Simulation summary

Cd3SeTe2 in #156, P3m1 site ordering, fraction of unlike pairs = 33% by PET-OMAD-S+D3(BJ) (machine-learned potential) → volume per atom 31.0 Å³ per atom
Ga2InBi3 in #164 by DFT (r2SCAN) → density of states N(E) averaged over approximately E_F ± 0.2 eV 0.460 states/eV per atom
ordered PbSe0.5Te0.5 in #123 by GFN1-xTB (tight binding) (remark: without LO-TO splitting) → top zone-centre optical mode 93 cm⁻¹
AuInSn2 in P-3m1 by PET-OMat-S (machine-learned potential) → B_0 30 GPa
ordered Ga0.5Al0.5Se0.5S0.5 in #156, +2.4% biaxial strain parallel to (0001), zero out-of-plane strain by PBE+D3(BJ) → E(ε) − E(0) 9.637 meV atom⁻¹, average in-plane stress (tensile positive) 2.776 GPa
B3 ZnO, (110) biaxial strain, ε = -4.5% by DFT (PBEsol) (remark: doubtful) → static dielectric constant ε_0 10.7; vs lab value: unstrained ZnO (P63mc): static permittivity = 8.5 (300 K)
La2YLuO6 in #156, (0001) biaxial strain, ε = -1.5% by DFT (PBEsol) → volume per atom 14.2 Å³ per atom
GeSi3 in P3m1, at 8 GPa by SevenNet-l3i5 (machine-learned potential) → volume per atom 19.5 Å³ per atom